DFT results

* BSG (Si₃₀B₈O₇₂, B:Si = 4:15), reaction Si-O + HCl → Si-Cl + H-O of one molecule with one Si-O bond, lowest identified by screening such bonds: r2SCAN on r2SCAN+rVV10 geometries (remark: barely checked against measurements; the glass is a bond-switching model; probably about 0.2 eV too low, to judge by coupled cluster on molecules) transition-state energy (relative to the free gas and the empty glass) 1.01 eV
* alpha-quartz SiO₂, Ga–Sn defect pair (Ga_Si–Sn_Si), charge 0, spin 1/2, about C1 symmetry, nucleus: Si with 4 O at 1.60 to 1.62 Å, 4.68 Å from the atom with the most spin: PBEsol on HSE06 geometries (remark: the isotropic part lacks core polarization) isotropic ²⁹Si hyperfine coupling a 0.77 MHz, axial ²⁹Si hyperfine coupling b (A∥ = a + 2b) -0.09 MHz
* nitrogen vacancy near the Si₃N₄/GaN(1-100) interface, layer: amorphous Si₃N₄, distance from interface 2: 2.5 Å, bonded atoms: 3 Si: TASK (remark: one site in one model; shallow levels aren't counted) stable charge with the Fermi level at the VBM of GaN 3 e, stable charge with the Fermi level at the CBM of GaN 0.00 e
* the reaction SiHF3* → SiF3* + H* on Rh(100): rev-vdW-DF2 (remark: this method missed its lab check; it probably has a faster way to split; no saddle was found on the path) energy of the proposed path's top above the adsorbed reactant 0.05 eV, energy of the proposed path's top relative to the gas-phase reactant -0.16 eV
* gas-phase oxidative addition Ru(tmm)(CO)2 + H2S → RuH(tmm)(SH)(CO)2, tmm: trimethylenemethane: PBE0-D3(BJ)//ωB97X-D3(BJ) (remark: the same calculation in ωB97M-V missed its lab check on transition metals' reaction enthalpies; a species has a lower, rearranged form; a species is a high-lying triplet, not what would really form) reaction enthalpy at 298 K 66.3 kJ/mol
* the gas-phase protolysis MoOCl3 + CH3CH(CH3)OH → MoO(CH3CH(CH3)O)Cl2 + HCl: transition-state theory with Eckart tunneling on PW6B95-D3(BJ)//ωB97X-D3(BJ) (remark: the same calculation in ωB97M-V missed its lab check on rates; overstated, as the saddle lies below the reactants) log10 of the rate constant in cm³ molecule⁻¹ s⁻¹ (100 °C, high-pressure limit) -13.8, log10 of the rate constant in cm³ molecule⁻¹ s⁻¹ (200 °C, high-pressure limit) -14.3, log10 of the rate constant in cm³ molecule⁻¹ s⁻¹ (300 °C, high-pressure limit) -14.6, log10 of the rate constant in cm³ molecule⁻¹ s⁻¹ (400 °C, high-pressure limit) -14.7
* 4H-SiC, substitutional Cl on the C site paired with substitutional vanadium on the Si site, 4H polytype, charge +3, spin 1/2, on the quasi-cubic site of C and the quasi-cubic site of Si, about Cs symmetry, nucleus: Cl with 3 Si at 2.30 to 2.31 Å and 1 V at 2.47 Å, part of the defect, 2.47 Å from the atom with the most spin: HSE06 hybrid DFT (remark: the isotropic part lacks core polarization; in a test radical the isotropic part was over 25% off the all-electron value) isotropic ³⁵Cl hyperfine coupling a -4.56 MHz, axial ³⁵Cl hyperfine coupling b (A∥ = a + 2b) -0.62 MHz
* alpha-Al2O3 (R-3c), Ga on Al's site next to interstitial H, net spin 0 μB at charge +1 and 1 μB at charge 0, in a metastable form at charge 0: HSE06 hybrid DFT (remark: one charge is never the lowest (negative U); from an extrapolated curve; such barriers missed their lab check, and real ones can be far lower) classical capture barrier from the configuration-coordinate curves (electron capture at charge +1) 0.06 eV, Marcus capture barrier (electron capture at charge +1) 0.06 eV
* an antiparallel bilayer of MgCl2 on ZrS2 in AbC BaC stacking, sites lettered from the bottom, anions in capitals, strained to a common lattice: r2SCAN+rVV10 (remark: not checked against measurements) energy relative to AbC AcB stacking 7.11 meV per unit cell, interlayer spacing between the facing atomic planes 3.148 Å, electrostatic potential step (vacuum above minus below) 72.6 mV, interlayer shear mode of rigid layers 16.8 cm-1, interlayer breathing mode of rigid layers 39.8 cm-1, electron transfer from the lower layer to the upper -1.76 ×10¹² cm⁻²
* cleavage of Al(CH₃)₂BrCl* into Al(CH₃)₂Cl* + Br* on a D0₂₃ ZrAl₃(110) slab terminated by Al: r2SCAN+rVV10//rev-vdW-DF2 (remark: this method puts whole depositions too far uphill) reaction energy (each species adsorbed separately) -0.57 eV
* wurtzite AlN, Ge–S defect pair (Ge_Al–S_N), net charge -2 e: r2SCAN meta-GGA (remark: such values missed their lab check) initial-state N 1s binding-energy shift from the perfect crystal (one atom 2.5 Å from the defect's centre) -1.65 eV, initial-state N 1s binding-energy shift from the perfect crystal (one atom 2.8 Å from the defect's centre) -2.72 eV, initial-state N 1s binding-energy shift from the perfect crystal (one atom 2.9 Å from the defect's centre) -1.99 eV, initial-state N 1s binding-energy shift from the perfect crystal (one atom 3.2 Å from the defect's centre) -0.73 eV, initial-state N 1s binding-energy shift from the perfect crystal (one atom 3.7 Å from the defect's centre) -0.57 eV, initial-state N 1s binding-energy shift from the perfect crystal (one atom 4.0 Å from the defect's centre) -0.67 eV
* SiO₂ on (001)-oriented Si (structure model 2), Si dangling bond (backed by three Si, a centre of the Pb family) near the interface, 1.2 Å into the Si from interface 2, total charge 0, reaction: Si-H + NH3 → Si-NH2 + H2: HISS (remark: one path at one site in one model; the bonds that change differ from those named; the products have a lower arrangement; not checked against measurements) reverse barrier 0.78 eV, reaction energy (final less initial state) 1.43 eV